{"formula": "bare CoSi2(111), ending in a Si-Co-Si trilayer", "case": "surface Co atom (bonded to 7 Si, and to Si of the adsorbate; 0.5 Å below the adsorbate-free surface's top heavy atom; one of 2 alike) beside reacted trisilylamine (split into H7NSi3 (on Co and Si), H (on Co) and H (on Co and Si)), coverage 0.91 per nm²", "xc": "r2SCAN ΔSCF on r2SCAN+rVV10 geometries", "remark": "its lab check passed, but had no case like this; other products may be lower", "Co 2p3/2 relative binding energy (substrate line set to zero) [eV]": 0.33, "Co 2p3/2 CLS in the initial-state approximation, relative to the substrate peak [eV]": 0.35, "relaxation contribution to the Co 2p3/2 chemical shift with respect to the substrate peak [eV]": -0.02}
{"formula": "uncovered (0001) face of cobalt", "case": "surface Co atom (bonded to H and 9 Co; level with the adsorbate-free surface's top heavy atom; one of 2 alike) beside the adsorbed product of the step EtSH → SEt* + H* (EtSH dissociates at a bond to H), θ = 1.19 nm⁻²", "xc": "PBEsol ΔSCF on r2SCAN+rVV10 geometries", "remark": "its lab check passed, but had no case like this; the product may have lower forms; about the mean of a spin-split line", "Co 2p3/2 relative binding energy (substrate line set to zero) [eV]": -0.12}